DFT results

Within r²SCAN, an In atom (with a share of the trapped electrons; neighbours O at 2.13, 2.16, 2.20 and 2.43 Å; nearest metal Zn at 2.80 Å; 2.62 Å from the defect) at interstitial H (charge -1; as a hydroxyl; nearest metals Zn at 2.3 Å, Zn at 2.4 Å, Ga at 2.6 Å, In at 2.6 Å and In at 3.0 Å) in amorphous InGaZnO_x (In/Ga/Zn molar ratio 1/3/2) (remark: a learned potential made the glass; metals trap two of the electrons, and in HSE06 such forms are almost never as stable as charge +1) is found to have a sphere-projected s population difference for the same atom (defective minus defect-free) of 0.14. Within r²SCAN, an In atom (with a share of the trapped electrons; neighbours O at 2.10, 2.16, 2.21 and 2.27 Å; nearest metal Ga at 2.73 Å; 1.8 Å from the defect) at an O vacancy (charge 0; the missing O was bonded to 2 In and 1 Ga; nearest metals Ga at 1.6 Å, In at 1.8 Å, In at 2.5 Å, In at 3.3 Å and In at 3.5 Å) in amorphous InGaZnO_x (In/Ga/Zn molar ratio 4/1/1) (remark: a learned potential made the glass) is found to have a sphere-projected s population difference for the same atom (defective minus defect-free) of 0.10. Within r²SCAN, a Ga atom (with a share of the trapped electrons; neighbours O at 1.84, 1.89 and 1.92 Å; nearest metal Ga at 2.38 Å; 2.28 Å from the defect) at interstitial H (charge -1; as a hydroxyl; nearest metals Ga at 2.3 Å, Ga at 2.4 Å, Ga at 2.6 Å, Ga at 2.7 Å and Zn at 3.1 Å) in amorphous Ga-Zn oxide (Ga:Zn = 5:1) (remark: a learned potential made the glass; metals trap two of the electrons) is found to have a sphere-projected s population difference for the same atom (defective minus defect-free) of 0.12. Within r²SCAN, a Ga atom (with a share of the trapped electrons; neighbours O at 1.91, 1.92 and 1.96 Å; nearest metal In at 2.80 Å; 1.59 Å from the defect) at an O vacancy with one H 3.3 Å away (charge -1; as H on metal; the missing O was bonded to 2 Ga and 1 Zn; the metals nearest to the vacant site are Ga at 1.6 Å, In at 2.0 Å, Ga at 2.2 Å, Zn at 3.3 Å and In at 3.7 Å) in amorphous InGaZnO_x (In/Ga/Zn molar ratio 10/1/1) (remark: a learned potential made the glass; it may ionize in a larger cell; metals trap two of the electrons, and in HSE06 such forms are almost never as stable as charge +1; includes a lasting rearrangement of the glass) is found to have a sphere-projected s population difference for the same atom (defective minus defect-free) of 0.10. A Ga atom (with a share of the trapped electrons; neighbours O at 1.84, 1.91 and 1.91 Å; nearest metal In at 2.64 Å; 1.71 Å from the defect) at an O vacancy with one H 2.2 Å away (charge -1; as H on metal; the missing O was bonded to 1 In, 1 Ga and 1 Zn; the metals nearest to the vacant site are In at 1.6 Å, Ga at 1.7 Å, Zn at 2.5 Å, Zn at 2.7 Å and Ga at 3.7 Å) in InGaZnO4 in the amorphous state was studied in r²SCAN (remark: a learned potential made the glass; metals trap two of the electrons, and in HSE06 such forms are almost never as stable as charge +1), where its sphere-projected s population difference for the same atom (defective minus defect-free) equals 0.07. An In atom (with a share of the trapped electrons; neighbours O at 2.12, 2.16, 2.29 and 2.34 Å; nearest metal In at 3.02 Å; 2.07 Å from the defect) at an O vacancy holding one H (charge -1; as H on metal; the missing O was bonded to 2 In and 1 Ga; nearest metals In at 2.0 Å, In at 2.1 Å, Ga at 2.1 Å, Zn at 2.7 Å and Zn at 3.2 Å) in amorphous InGaZnO_x (In/Ga/Zn molar ratio 2/1/1) was studied in r²SCAN (remark: a learned potential made the glass; it may ionize in a larger cell; metals trap two of the electrons, and in HSE06 such forms are almost never as stable as charge +1), where its sphere-projected s population difference for the same atom (defective minus defect-free) equals 0.19. A Zn atom (with a share of the trapped electrons; neighbours O at 2.07, 2.18, 2.26 and 2.38 Å; nearest metal In at 2.68 Å; 5.28 Å from the defect) at interstitial H (charge -1; as a hydroxyl; nearest metals In at 2.3 Å, Zn at 2.3 Å, Zn at 2.6 Å, In at 2.7 Å and In at 2.8 Å) in amorphous InGaZnO_x (In/Ga/Zn molar ratio 3/1/1) was studied in r²SCAN (remark: a learned potential made the glass; it may ionize in a larger cell; metals trap two of the electrons, and in HSE06 such forms are almost never as stable as charge +1), where its sphere-projected s population difference for the same atom (defective minus defect-free) equals 0.08.